DFT results

At the HSE06 on r²SCAN+rVV10 geometries level, a free-standing ZrO₂ slab (parent phase: monoclinic P21/c, orientation: (1̄01), cation layers: 7) (bare surfaces) (remark: not checked against measurements; the k-mesh can miss a band edge) shows an electron affinity from the bulk CBM, averaged over both surfaces of 2.12 eV.